Formula & Space group & System & Method & Result \\
\hline
CoPt6Fe5 & Cmmm & 5 GPa & DFT (PBEsol) & electronic DOS in a window of about ±0.4 eV centered on the Fermi energy 0.835 states/eV per atom; spin polarization ratio near the Fermi energy -34.26 %; highest spin magnetic moment among all atomic sites 2.888 μ_B \\
HfV6P4 & P-6m2 & at the lattice parameters of HfCr6P4 & r2SCAN meta-GGA & electronic DOS in a window of about ±0.4 eV centered on the Fermi energy 0.729 states/eV per atom; Hill-averaged shear modulus GH 100.5 GPa; Hill-averaged Young's modulus 270.6 GPa; elastic stiffness constant C11 429.5 GPa; elastic stiffness constant C12 267.5 GPa; elastic stiffness constant C13 217.1 GPa \\
In8As3Sb5 & C222 & -2.4% uniaxial strain along [100], other dimensions held & DFT (PBEsol) & electronic DOS in a window of about ±0.4 eV centered on the Fermi energy 0.419 states/eV per atom; σ_uniaxial (tensile > 0) -2.261 GPa \\
Cr2Ga2S5 & P6_3/mmc & - & rev-vdW-DF2 & electronic DOS in a window of about ±0.4 eV centered on the Fermi energy 0.519 states/eV per atom; spin polarization ratio near the Fermi energy 14.48 %; highest spin magnetic moment among all atomic sites 2.682 μ_B \\
Hf6Co4Si3Ge3 & Amm2 & - & DFT (PBEsol) & electronic DOS in a window of about ±0.4 eV centered on the Fermi energy 0.734 states/eV per atom \\
ZrMoSi & Pnma & +1.5% biaxial strain parallel to (001) & r2SCAN meta-GGA & electronic DOS in a window of about ±0.4 eV centered on the Fermi energy 0.437 states/eV per atom; strain-induced change in total energy 8.214 meV/atom; average in-plane stress (tensile positive) 5.279 GPa \\
Mn2Hf2CSi2 & I4/mmm & NSP calculation & AM05 & electronic DOS in a window of about ±0.4 eV centered on the Fermi energy 0.862 states/eV per atom \\
PtV2Se6 & C2/m & no spin & rev-vdW-DF2 & electronic DOS in a window of about ±0.4 eV centered on the Fermi energy 0.618 states/eV per atom; energy difference E − EFM (reference initialized as FM) 3.96 meV per V atom \\
TaNb5C3Te6 & Cm & - & r2SCAN meta-GGA & electronic DOS in a window of about ±0.4 eV centered on the Fermi energy 0.293 states/eV per atom \\
Sc3RhCo2 & I4/mmm & - & r2SCAN meta-GGA & electronic DOS in a window of about ±0.4 eV centered on the Fermi energy 0.445 states/eV per atom; spin polarization ratio near the Fermi energy 1.71 %; highest spin magnetic moment among all atomic sites 1.231 μ_B \\
Ir2AgPt3Ni2Al8 & Amm2 & - & r2SCAN meta-GGA & electronic DOS in a window of about ±0.4 eV centered on the Fermi energy 0.317 states/eV per atom \\
TiWNi2Si2 & P2_1/m & - & r2SCAN meta-GGA & electronic DOS in a window of about ±0.4 eV centered on the Fermi energy 0.587 states/eV per atom \\
Fe14AlPb & Cmmm & at the lattice parameters of Fe14AlGe & HSE06 hybrid DFT & electronic DOS in a window of about ±0.4 eV centered on the Fermi energy 0.393 states/eV per atom; spin polarization ratio near the Fermi energy -45.89 %; highest spin magnetic moment among all atomic sites 3.058 μ_B \\
Pb6Hg2TeSSe6 & I4mm & - & DFT-LDA & electronic DOS in a window of about ±0.4 eV centered on the Fermi energy 0.242 states/eV per atom \\
Rb2NaTa3S9 & P-3m1 & - & vdW-DF-C09 & electronic DOS in a window of about ±0.4 eV centered on the Fermi energy 0.340 states/eV per atom \\
Pt7NiGe4 & C2/m & at the lattice parameters of Co7NiGe4 & optB88-vdW & electronic DOS in a window of about ±0.4 eV centered on the Fermi energy 0.452 states/eV per atom \\